formula, space group, system, functional, remark, ionization potential (IP) [eV], experiment
LiSbF₂Br₂, Pmn2₁, "(100) face, 7.8 Å film", rSCAN, -, 7.0, -
ordered GaSe₀.₅S₀.₅, -, "neutral sulfur on the selenium site in a sheet, 32-atom cell", LDA, -, 6.2, -
rutile GeO2, P42/mnm, "(100) surface, 13.3 Å film", PBE+D3, -, 8.3, -
ScSbSe2Te, R3m, "sheet, 2 layers", LDA, doubtful, 5.8, -
2H-MoTe₂, -, "free-standing 2D crystal, 1 layer", LDA, -, 5.2, "MoTe2 (P63/mmc): ionisation energy = 4.9 eV ((0001) face, photoemission)"
Ca₂BaF₆, P3̄m1, "(101̄0) face, 7.0 Å film", HSE06@PBE, -, 9.0, -
wurtzite ZnS, -, "(101̄0) face, 6.7 Å film", PBE0@PBE, -, 7.2, ZnS (phase not stated): ionisation energy = 7.5 eV
3R-MoSe₂, -, "free-standing 2D crystal, 4 layers", rVV10, doubtful, 5.2, -
PbBrI, R3m, "free-standing 2D crystal, 3 layers", PBE, doubtful, 6.2, -
Sc4InN5, I4/m, "(100) surface, 7.2 Å film", PBE, -, 3.9, -
WPbS₄, I4₁/a, "(001) face, 15.5 Å film", PBEsol, -, 6.0, -
HT-clinoenstatite MgSiO₃, -, "(001) face, 7.4 Å film", PBEsol, -, 5.9, -